At the HISS level, Co on Hf's site in monoclinic HfO2 (P21/c) (net spin 5 μB at charge 0 and 4 μB at charge -1) (remark: the same atoms are lower as another defect; such barriers missed their lab check, and real ones can be far lower) shows a Marcus electron-capture barrier, q = 0 of 2.46 eV.
At the HSE06 hybrid DFT level, W_Hf in HZO (HfZrO4) (#7) (total spin moment of 2 μB in the -2 charge state and 1 μB in the -3 charge state) (remark: one charge is never the lowest (negative U); from an extrapolated curve; such barriers missed their lab check, and real ones can be far lower) shows a Marcus electron-capture barrier, q = -2 of 0.09 eV.
At the HSE06 hybrid DFT level, the (Al_Si–V_Si) defect complex in silicon (Si) (total spin moment of 2 μB in the -1 charge state and 1 μB in the -2 charge state) (remark: the spin is unsure; it has rearranged away from the named sites; such barriers missed their lab check, and real ones can be far lower) shows a Marcus electron-capture barrier, q = -1 of 0.07 eV.
According to HSE06 hybrid DFT, a vacancy of B in cubic BAs (F-43m) (net spin 2 μB at charge -1 and 1 μB at charge -2) (remark: the spin is unsure; the carrier changes its orbital on the way; such barriers missed their lab check, and real ones can be far lower) has a Marcus electron-capture barrier, q = -1 of 0.57 eV and an activation barrier for capture of a hole at charge -2, Marcus model of 1.98 eV.
At the DD-r2SCAN level, interstitial Au in α-Al2O3 (R-3c) (net spin 0 μB at charge +1 and 1 μB at charge 0, in a metastable form at charge +1) (remark: one charge is never the lowest (negative U); such barriers missed their lab check, and real ones can be far lower) shows a Marcus electron-capture barrier, q = +1 of 0.57 eV.
At the r2SCAN meta-GGA level, interstitial Ir in beta-Si3N4 (P63/m) (net spin 2 μB at charge +1 and 1 μB at charge 0) (remark: such barriers missed their lab check, and real ones can be far lower) shows an activation barrier for capture of a hole at charge 0, Marcus model of 0.24 eV.
At the r2SCAN meta-GGA level, Ni_Ga in β-gallia (#12) (on Ga bonded to 6 O at 2.00 Å on average, magnetization 0 μB per cell at charge +1 and 1 μB per cell at charge 0) (remark: such barriers missed their lab check, and real ones can be far lower) shows a Marcus electron-capture barrier, q = +1 of 0.56 eV.
At the DD-r2SCAN level, O_i in gallium(III) nitride (GaN) (total spin moment of 1 μB in the +1 charge state and 0 μB in the 0 charge state) (remark: the same atoms are lower as another defect; other motions may carry the capture; such barriers missed their lab check, and real ones can be far lower) shows a Marcus electron-capture barrier, q = +1 of 0.28 eV.
At the r2SCAN meta-GGA level, Sc on Si's site in 4H-SiC (P63mc) (on the quasi-cubic site of Si, net spin 1 μB at charge 0 and 0 μB at charge -1) (remark: such barriers missed their lab check, and real ones can be far lower) shows an activation barrier for capture of a hole at charge -1, Marcus model of 0.00 eV.
According to DD-r2SCAN, Ir_Si in low quartz (silicon dioxide) (total spin moment of 1 μB in the +2 charge state and 0 μB in the +1 charge state) (remark: the carrier changes its orbital on the way; such barriers missed their lab check, and real ones can be far lower) has an activation barrier for capture of a hole at charge +1, Marcus model of 0.00 eV.
At the HSE06 hybrid DFT level, Nb on Si's site in zinc-blende SiGe (F-43m) (an ordered alloy, net spin 0 μB at charge +1 and 1 μB at charge 0) (remark: other motions may carry the capture; one vibration describes it poorly; such barriers missed their lab check, and real ones can be far lower) shows a Marcus electron-capture barrier, q = +1 of 0.33 eV.
At the HISS level, Ru_Zr in baddeleyite (zirconium oxide) (total spin moment of 0 μB in the -2 charge state and 1 μB in the -3 charge state) (remark: a lower electronic state was found; one charge is never the lowest (negative U); one vibration describes it poorly; from an extrapolated curve; such barriers missed their lab check, and real ones can be far lower) shows a Marcus electron-capture barrier, q = -2 of 0.48 eV.